Simulation summary

Task: estimate the r²SCAN result for Ga2 Ru1 Y2 (C2/m, No. 12).
Answer: perceptual lightness L* 76, a* coordinate in CIELAB color space -1, color parameter b* 6 and CIELAB chroma 6

Task: estimate the r²SCAN result for Y2PdAu3Ge4 (P-4m2).
Answer: Y 4d projected DOS at the Fermi level (states/eV per Y atom) 0.52, Pd 4d projected DOS at the Fermi level (states/eV per Pd atom) 0.29, Au 5d projected DOS at the Fermi level (states/eV per Au atom) 0.10, Ge 4s projected DOS at the Fermi level (states/eV per Ge atom) 0.056 and Ge 4p projected DOS at the Fermi level (states/eV per Ge atom) 0.34

Q: What does r²SCAN+rVV10 give for CsAg3SeS (P3m1)?
A: The mean Bader atomic volume of cesium is 38.3 Å^3, the mean Bader atomic volume of silver is 26.7 Å^3, the mean Bader atomic volume of selenium is 33.2 Å^3 and the mean Bader atomic volume of sulfur is 29.3 Å^3.

Task: estimate the r²SCAN result for Co2 Ir2 Ni5 (P-1, No. 2).
Answer: saturation magnetic polarisation Js 0.97 T and spin polarisation at the Fermi level -55 %

Task: estimate the r²SCAN result for Bi1 Ga4 In1 (P6/mmm, No. 191).
Answer: density of electronic states at εF 0.41 per eV per atom

Task: estimate the r²SCAN+rVV10 result for Rb2Au2SeS (Amm2).
Answer: shortest Au–S bond length 2.32 Å, shortest Au–Se bond length 2.43 Å, shortest Rb–Se bond length 3.38 Å and shortest Rb–S bond length 3.39 Å

Task: estimate the r²SCAN result for Mg1 Mn1 Ni2 (P4/mmm, No. 123).
Answer: total magnetic moment per atom 1.25 μB/atom

Q: What does r²SCAN give for CaCu4Si2 (I4/mcm)?
A: The formation energy is -0.27 eV per atom.